WTa2Al8 (C2/m), -3% uniaxial strain along [001], other dimensions held | PET-MAD-S 1.6 (machine-learned potential) | energy relative to the unstrained cell: 10.97 meV/atom | uniaxial stress, positive in tension: -7.984 GPa
monoclinic GaBiS (#12), (100) plane strained biaxially by +1%, remaining dimensions unchanged | rev-vdW-DF2 | energy relative to the unstrained cell: 0.744 meV/atom | mean in-plane stress, positive in tension: 0.579 GPa
rhombohedral stannic sulfide (#166), uniaxial strain ε = -2.4% along [1-100] | r2SCAN+D3(BJ) | energy relative to the unstrained cell: 5.418 meV/atom | uniaxial stress, positive in tension: -3.090 GPa
rhombohedral In2Ga5P6Sb (#160), (0001) plane strained biaxially by +2.25%, remaining dimensions unchanged | PET-OMAD-S (machine-learned potential) | energy relative to the unstrained cell: 11.03 meV/atom | mean in-plane stress, positive in tension: 3.313 GPa
cubic elemental ruthenium (#225), +1% (111) biaxial strain | EAM (force field) | energy relative to the unstrained cell: 7.002 meV/atom | mean in-plane stress, positive in tension: 7.876 GPa
orthorhombic LaNi2Ge (#63), -0.8% (001) biaxial strain | CHGNet 0.3.0 (machine-learned potential) | energy relative to the unstrained cell: 0.511 meV/atom | mean in-plane stress, positive in tension: -0.582 GPa
trigonal SnPt2S3Se3 (#156), -0.8% (0001) biaxial strain | rVV10 | energy relative to the unstrained cell: 1.391 meV/atom | mean in-plane stress, positive in tension: -1.277 GPa
monoclinic HgZnSe2 (#8), uniaxial strain ε = +0.75% along [11-20] | DFT-r2SCAN | energy relative to the unstrained cell: 0.210 meV/atom | uniaxial stress, positive in tension: 0.400 GPa